Calculated properties

Q: What does r2SCAN+rVV10 give for AgO8P2Tl5 (P1)?
A: The volume per atom is 18 A^3/atom.

Q: What does r2SCAN give for SrAl6Si4 (R-3c)?
A: The volume per atom is 18 A^3/atom.